Calculated properties

With a mean-field microkinetic model on r2SCAN+rVV10//rev-vdW-DF2 (worse than guessing on published processes), we obtain for thermal IrSi ALD on IrSi(011) (Si termination, b < a < c) with IrCl3 precursor followed by SiH2Cl2 co-reactant (doses: 10 Pa for 2 s then 100 Pa for 10 s, with 5 s purges) (remark: this model missed its lab check; growth from the precursor alone may be false; some by-products' volatility is assumed; saturation is unsure, as dense layers rebuild the surface; no growth of IrSi; that may be false, as this functional puts deposition too far uphill) a net Ir growth per cycle (100 °C) of 0.00 atoms/nm² and a net Si growth per cycle (100 °C) of 0.00 atoms/nm².
Calculations on thermal ALD of Ir on Ir(111) from IrCl(CO)3, then HCOOH (doses: 10 Pa for 2 s then 100 Pa for 10 s, with 5 s purges) with a mean-field microkinetic model on rev-vdW-DF2 (worse than guessing on published processes) (remark: this model missed its lab check; the model has no sink for the precursor's carbon, so any that stays limits growth; self-limited growth) yield a net Ir growth per cycle (100 °C) of 0.55 atoms/nm² and a net Ir growth per cycle (200 °C) of 10 atoms/nm².